First-principles data

Within harmonic transition-state theory on r²SCAN+rVV10//rev-vdW-DF2, the reaction Ru(C6H6)(chd)* → Ru(cyclo[CCHCHCHCHCH])(chd)* + H* on Ru(0001) precovered with 5.0 O per nm² (1.59 nm² cell, chd: 1,3-cyclohexadiene) (remark: the same calculation in rev-vdW-DF2 missed its lab check on clean surfaces' barriers; any barrier to entering the layer is left out; may be too fast, as any rise to the separated fragments isn't counted) is found to have a log10 of the reactive uptake coefficient at 300 °C, excluding site blocking by the layer of 0.0.

Within PBEsol on rescaled r²SCAN geometries, the V_Ni–Cl complex in nickel monosilicide (Pnma) (Cl with 5 Ni and 1 Si neighbors, one Si leaving its site to form the antisite Si_Ni) (remark: not checked against measurements; the small cell strains the interstitial, raising its energy) is found to have a ZPE-uncorrected E_bind(Cl_i–vacancy) with attraction taken as positive of 2.04 eV and an Eb(Cl–vacancy) for interstitial Cl (positive = bound, incl. r²SCAN ZPE) of 2.03 eV.

Within r2SCAN, the (H_i–Pt_Si) defect complex in silicon (charge 0, Cs symmetry, local vibrational mode: the 2nd highest of 3, a bend or wag of H across its bond to Pt) is found to have a fraction of the mode's kinetic energy localized on the defect's H atom of 0.86, a fractional contribution to the mode kinetic energy from a Si atom in the neighbourhood of the defect of 0.06 and an angle between ⟨111⟩ and the displacement of the defect H atom of 18 degrees.

Within transition-state theory on r²SCAN+rVV10, MoO2Cl2 adsorbed on a full inhibitor layer of butanethiol (bound by BuSH + OH* → C4H9S* + H2O; 3.0 per nm²) on hydroxylated monoclinic ZrO2(-111) facet bearing 4.5 bridging OH groups per square nanometer (surface cell area 1.33 nm², p = 10 Pa) (remark: not checked against measurements; with estimated vibrations) is found to have a log10 of the equilibrium site occupancy (fraction of sites) by the intact molecule at 400 °C, neglecting reactions of 0.0.